Simulation summary

GaFe2Si [No. 123], In atom occupying a Si lattice site, 1 out of 8 by GGA-PBEsol → near-Fermi-level density of states (DOS, window half-width ≈ 0.4 eV) 0.888 states/eV per atom, near-EF spin polarization -17.80 %, largest local spin magnetic moment μ_spin 0.266 Bohr magnetons
PtPu [No. 63] by LDA → near-Fermi-level density of states (DOS, window half-width ≈ 0.4 eV) 3.300 states/eV per atom, near-EF spin polarization 84.84 %, largest local spin magnetic moment μ_spin 4.771 Bohr magnetons
AlAgBaH6 [No. 216], Cd atom occupying an Al lattice site, 1 out of 4 by GGA-PBEsol (remark: doubtful) → substitution energy 1.18 eV
In4SiCS2 [No. 121] by PBEsol+D3 → me* 0.07 m_0
ScNi2Ga [Fm-3m], neutral Ni vacancy, 32-atom cell, from the pure elements by r²SCAN → E_f 0.36 eV
Pt5RhTa6 [No. 71], (001) slab, film thickness 11.8 Å by r²SCAN → vacuum work function 4.49 eV
Cu3Pt [No. 194], (0001) slab, film thickness 4.2 Å by BLYP (remark: doubtful) → near-Fermi-level density of states (DOS, window half-width ≈ 0.2 eV) 0.425 states/eV per atom
4H-Ge [P63/mmc], Ir substituting for Ge (site 2 of 2), 1 in 32 by TM (remark: doubtful: it includes the strain energy of another functional's geometry) → substitution energy 1.19 eV